Simulation summary

| Compound | Space group | Case | Theory | Remark | Result |
|---|---|---|---|---|---|
| initially bare Ni(100), after adsorbing 16.7 S per nm² | - | reaction S(g) → S(surface), 0.96 nm² cell | rev-vdW-DF2//r²SCAN+rVV10 | r2SCAN+rVV10 missed its lab check; a rebuilt layer, which a real surface needn't reach; its electronic state is in doubt | ΔEr averaged over coverage from 0 to this value -4.72 eV |
| O vacancy with added F near the amorphous Al₂O₃/amorphous In₃GaZn₂O₈ interface | - | at a depth of 2.2 Å in amorphous Al₂O₃ from interface 1 | r2SCAN | one site in one model; shallow levels aren't counted | stable charge state q for any EF in the a-In₃GaZn₂O₈ gap 1 e |
| adsorbed SiH₄ on clean AlN(10-10) | - | associative (non-dissociative) adsorption at 1.08 nm⁻² | ωB97M-V//r²SCAN+rVV10 | not checked against measurements; at best metastable, as a reacted form is lower in r2SCAN+rVV10 | Ead (negative values indicate attraction to the surface) -0.60 eV |
| ordinary bond between two As atoms in the near-interface region of Al₂O₃ on (001)-oriented, As-terminated In₀.₅Ga₀.₅As | - | 1.2 Å into the In0.5Ga0.5As from interface 2, the lower As-terminated (001) face of In0.5Ga0.5As against Al2O3, at a site bonded to 1 Al + 1 As + 1 Ga + 1 In | HISS | one site in one model; shallow levels aren't counted; a lower state of another sort isn't counted | stable charge state q for EF anywhere in the In₀.₅Ga₀.₅As band gap 0.00 e |
| adsorbed CH₃CH(CH₂)OH on W(110) | - | - | RPBE//rev-vdW-DF2 | the same calculation in rev-vdW-DF2 missed its lab check | reaction energy to form it from the gases CH₄, H₂O and H₂ 2.72 eV |
| copper (Cu) | Fm-3m, #225 | Cl_Cu–F_Cu defect pair, 108-site supercell, 4.86 Å apart, on lattice sites 4.37 Å apart, sharing no host neighbours | PBEsol on rescaled r²SCAN geometries | the same calculation in r2SCAN missed its lab check on indium's pairs in Cu and Ag | binding energy (positive for attraction) -0.015 eV |
| LaCu2 | P6/mmm | - | r2SCAN | not checked against measurements | square of the intraband plasma energy along the a axis 31.9 eV²; (ħω_p,c)² 19.1 eV² |
| gaseous Mn(O2CH)2 | - | name: bis(formato)manganese | ωB97X-D3(BJ) | - | q_Hirshfeld(Mn) 0.62 e; Hirshfeld charge on each formato ligand -0.31 e; Hirshfeld Nα − Nβ for the Mn atom 4.70; Hirshfeld spin population on each formato ligand 0.15 |
| zinc-blende SiGe | F-43m | interstitial F next to interstitial H, an ordered alloy, charge 0, C3v symmetry, local vibrational mode: the 3rd highest of 5, a bend or wag of H across its bonds to Ge and Si, 2-fold degenerate | HSE06 at r²SCAN's lattice | - | harmonic frequency calculated in the 64-atom host supercell with one k-point 465 cm^-1 |
| methylated a-SiO₂ representing SiOCH, with surface densities of 2.8 nm⁻² for Si-CH₃ and 1.4 nm⁻² for OH | - | reaction C4H12NSi* + NH3 → C4H14N2Si + H* at a full inhibitor layer of bis(dimethylamino)dimethylsilane (bound by SiMe2(NMe2)2 + H* → SiC4H12N* + C2H7N; 0.7 per nm²), slab cell with a surface area of 1.45 nm² | r²SCAN+rVV10 | one patch of a glass that a learned potential made; the slab may have a lower form | Si–N separation at the saddle point for the bond that forms 1.92 angstrom; H–O separation at the saddle point for the bond that forms 1.80 angstrom; N–H separation at the saddle point for the bond that breaks 1.03 angstrom; Si–O separation at the saddle point for the bond that breaks 2.34 angstrom; TS imaginary frequency (lower bound) 129 cm^-1; zero-point energy correction to the transition-state energy relative to the separated reactants 0.15 eV |
| H_i defect in amorphous Ga-Zn oxide, cation ratio Ga:Zn = 1:1 | - | 162-atom cell, configuration 7 | HSE06 + transition-state theory with r²SCAN prefactors | a learned potential made the glass; the activation energy is too high, to judge by measurements | Arrhenius Ea of defect diffusivity D, charge +1, 100–400 °C 1.30 eV; log10 of the diffusion pre-exponential factor D0 in cm²/s, charge state +1, 100 to 400 °C -1.3 |
| amorphous Al₂O₃ with 7.2 OH per 100 Å² of surface | - | reaction WF6 → WF5* + F*, slab cell with a surface area of 1.11 nm² | optB88-vdW//r²SCAN+rVV10 | not checked against measurements; one patch of a glass that a learned potential made; other bonds change too; the slab has a lower form | E(adsorbed products) − E(separated reactants) -1.47 eV |